Calculated properties

non-crystalline InGaZnO$_4$ formed by cooling at 270 kelvin per picosecond, O atom (bonded to 1 In and 2 Ga at 1.86 to 2.34 Å), defect-free, quenched sample 5 by r²SCAN with semicore states (remark: such values missed their lab check; a learned potential made the glass) -> electric quadrupole coupling constant C_Q of the O-17 nucleus 4.63 MHz
amorphous In-Ga mixed oxide with a molar In-to-Ga ratio of 1:1, O atom (bonded to 2 In and 1 Ga; 3.57 Å from the defect) at interstitial H (charge -1; as a hydroxyl; nearest metals Ga at 2.5 Å, In at 2.6 Å, Ga at 2.8 Å, In at 3.2 Å and In at 3.3 Å) by LAK on r²SCAN geometries (remark: such values missed their lab check; a learned potential made the glass; metals trap two of the electrons, and in HSE06 such forms are almost never as stable as charge +1) -> electric quadrupole coupling constant C_Q of the O-17 nucleus 5.53 MHz
amorphous In-Ga-Zn oxide (In:Ga:Zn = 2:1:1), O atom (bonded to 1 Ga and 2 Zn; 3.41 Å from the defect) at an O vacancy (charge 0; the missing O was bonded to 1 In and 2 Ga; nearest metals In at 1.5 Å, Ga at 1.7 Å, Ga at 2.8 Å, Zn at 3.2 Å and Zn at 3.3 Å) by LAK on r²SCAN geometries (remark: such values missed their lab check; a learned potential made the glass) -> electric quadrupole coupling constant C_Q of the O-17 nucleus 4.38 MHz
amorphous In-Ga mixed oxide with a molar In-to-Ga ratio of 1:2, O atom (bonded to 2 In and 1 Ga; 3.00 Å from the defect) at interstitial H (charge -1; as a hydroxyl; nearest metals In at 2.4 Å, In at 2.7 Å, In at 2.7 Å, In at 2.8 Å and In at 3.0 Å) by HSE06 on r²SCAN geometries (remark: such values missed their lab check; a learned potential made the glass; it may ionize in a larger cell; metals trap two of the electrons, and in HSE06 such forms are almost never as stable as charge +1; includes a lasting rearrangement of the glass) -> electric quadrupole coupling constant C_Q of the O-17 nucleus 5.23 MHz
amorphous phase of In-Ga-Zn-O with 10:1:1 cation stoichiometry, O atom (bonded to 3 In and 1 Zn; 3.79 Å from the defect) at an O vacancy (charge +2; the missing O was bonded to 2 In and 1 Zn; nearest metals In at 2.1 Å, Zn at 2.2 Å, In at 2.6 Å, In at 3.3 Å and In at 3.4 Å) by HSE06 on r²SCAN geometries (remark: such values missed their lab check; a learned potential made the glass) -> electric quadrupole coupling constant C_Q of the O-17 nucleus 2.45 MHz
amorphous phase of In-Ga-Zn-O with 5:1:3 cation stoichiometry, O atom (neighbours In at 2.03 Å (which has 5 O), In at 2.17 Å (5 O), In at 2.36 Å (7 O), In at 2.38 Å (5 O); 1.8 Å from the defect) at an O vacancy holding one H (charge -1; as H on metal; the missing O was bonded to 3 In and 1 Zn; nearest metals In at 1.7 Å, Zn at 2.1 Å, In at 2.5 Å, In at 2.6 Å and In at 3.4 Å) by HSE06 on r²SCAN geometries (remark: such values missed their lab check; a learned potential made the glass; it may ionize in a larger cell; metals trap two of the electrons, and in HSE06 such forms are almost never as stable as charge +1) -> electric quadrupole coupling constant C_Q of the O-17 nucleus 2.41 MHz, EFG tensor asymmetry 0.68
amorphous phase of In-Ga-Zn-O with 1:3:6 cation stoichiometry, O atom (bonded to 1 In, 2 Ga and 1 Zn; 3.15 Å from the defect) at an O vacancy (charge 0; the missing O was bonded to 1 Ga and 3 Zn; nearest metals Zn at 1.4 Å, Zn at 1.6 Å, Zn at 2.0 Å, Ga at 2.5 Å and Zn at 2.9 Å) by HSE06 on r²SCAN geometries (remark: such values missed their lab check; a learned potential made the glass) -> electric quadrupole coupling constant C_Q of the O-17 nucleus 3.89 MHz
amorphous In-Ga-Zn oxide (In:Ga:Zn = 1:2:1), O atom (bonded to 1 In and 2 Ga at 1.86 to 2.06 Å), defect-free, quenched sample 3 by r2SCAN (remark: such values missed their lab check; a learned potential made the glass) -> electric quadrupole coupling constant C_Q of the O-17 nucleus 5.48 MHz, EFG tensor asymmetry 0.69
amorphous-phase In$_2$O$_3$, O atom (bonded to 4 In at 2.05 to 2.35 Å), defect-free, quenched sample 2 by HSE06 on r²SCAN geometries (remark: such values missed their lab check; a learned potential made the glass) -> electric quadrupole coupling constant C_Q of the O-17 nucleus -2.56 MHz